Computed values

At the HSE06 level, BaPb2Te3 in P-3m1 (+1% biaxial strain in the (0001) plane, other dimensions held) shows an onset of strong absorption (10 per μm) of 2.382 eV, a reflectance at 589 nm of 37.65 %, a refractive index at 589 nm of 4.174, an extinction coefficient at 589 nm of 0.088, a refractive index at 193 nm of 0.915 and an extinction coefficient at 193 nm of 1.337.
According to LAK, BaSrScSbO6 in R3 (on the lattice of BaSrScBiO6) has an electron effective mass of 0.60 electron masses.
At the HSE06 level, MgCN₂ (magnesium cyanamide) in No. 166 (-0.5% biaxial strain parallel to (112̄0)) shows a volume of 10.8 Å³ per atom.
According to PBEsol, ordered Hf₁.₅Zr₀.₅O in No. 12 has a density of states within about 0.4 eV of the Fermi level of 0.407 states/eV per atom.